Simulation summary

With DFT-PBE, we obtain for NbN on 2.5 nm HfO2 and 0.4 nm SiO2, cap plane with 2 Sc, oxygen plane with 3 N an interfacial work of separation of 5.75 J/m2. With PBEsol rigid separation, we obtain for TiN electrode on a HfO2/SiO2 bilayer (2.8 nm/0.7 nm) with the oxygen plane missing 3 of its atoms, the contact plane missing 4 and the second plane containing 4 carbon an interfacial work of separation of 9.50 J/m2. With PBE, we obtain for the type-A NiSi2/Si interface with Pt first, 2/3 ML Sb in plane 0 and a doping concentration of 3 × 10²⁰ cm⁻³ an interfacial work of separation of 1.87 J/m2, an energy depth of EF within the slab's own electronic bands of 0.00 eV, a base-10 logarithm of the contact resistivity to n-type material of -9.39 Ω cm² and a log10 specific contact resistivity, p-type of -8.41 Ω cm². With DFT-PBEsol, we obtain for the La-first Y3Si5/Si interface with 1/3 Ga in plane 1 and a doping concentration of 2.5 × 10²⁰ cm⁻³ an interfacial work of separation of 2.40 J/m2 and an energy depth of EF within the slab's own electronic bands of 0.00 eV. Calculations on the TaC electrode on a bilayer dielectric of 2.5-nm-thick HfO2 and 0.5-nm-thick SiO2 with 3 carbon atom(s) in the oxygen plane with PBEsol rigid separation yield an interfacial work of separation of 8.99 J/m2. Calculations on TiC on 2.1 nm HfO2 and 0.5 nm SiO2, oxygen plane with 3 vacant, contact plane with 4 vacant, second plane with 1 O with DFT-PBEsol yield an interfacial work of separation of 9.39 J/m2. Calculations on CoSi2 on Si, type A, Cu first, doped to 3 × 10²⁰ cm⁻³ with DFT-PBEsol yield an interfacial work of separation of 2.55 J/m2. With DFT-PBEsol, we obtain for Zr3Si5 on Si, 1/3 Be in plane 2, doped to 3 × 10²⁰ cm⁻³ an interfacial work of separation of 2.71 J/m2.